| Crystal | Space group | System | Method | Volume [A^3/atom] |
|---|---|---|---|---|
| Zr2VGe6 | No. 21 | - | DFT (PBEsol) | 16.5 |
| Pt4S | No. 114 | external pressure of 5 GPa | DFT (PBEsol) | 14.6 |